rhombohedral Ra<sub>2</sub>La<sub>2</sub>NiW<sub>2</sub>O<sub>12</sub> (#166)
functional: HSE06
theoretical band gap: 4.1 eV

orthorhombic Cs<sub>2</sub>MnV<sub>2</sub>O<sub>6</sub>Cl<sub>2</sub> (#35)
functional: HSE06
theoretical band gap: 3.2 eV

KNa2YSi6O15 (Imma)
functional: HSE06
theoretical band gap: 6.7 eV

tetragonal TiV<sub>2</sub>Sb (#131)
functional: r2SCAN
theoretical band gap: 0.0 eV

KAgLa2Br8 (P2/m)
functional: HSE06
theoretical band gap: 3.8 eV

tetragonal Sr<sub>2</sub>MnTeO<sub>6</sub> (#87)
functional: HSE06
theoretical band gap: 2.5 eV

tetragonal LaPd<sub>2</sub>Sn<sub>2</sub> (#139)
functional: r2SCAN
theoretical band gap: 0.0 eV

hexagonal Rb<sub>4</sub>KNaBi<sub>2</sub> (#187)
functional: HSE06
theoretical band gap: 0.3 eV